Computed values

Ir-Co-Pt compound IrCo2Pt3 (P-3m1, No. 164), Pd_Pt (next to 3 Co, 3 Ir and 6 Pt), 16.7% Pd substitution; DFT-PBE; electronic DOS in a window of about ±0.4 eV centered on the Fermi energy: 1.217 states/eV per atom; spin polarisation near the Fermi level: -35.54 %; net spin magnetic moment per cell: 8.556 μ_B; largest single-site spin moment (m_max): 1.922 μ_B
ordered Sn0.5Ge0.5S (Pmc21, No. 26), freestanding sheet, 4-layer-thick film; DFT-r2SCAN; hole conductivity effective mass (directional harmonic mean): 0.404 m_e
Th4AsP3 (Im-3m), Ge substituting for As, 1 in 4; r2SCAN+SOC (remark: doubtful: it includes the strain energy of another functional's geometry); ΔE_sub: 1.5 eV
Ta2Nb2C3 (R3m); DFT-PBEsol; cell volume per atom: 12 Å^3/atom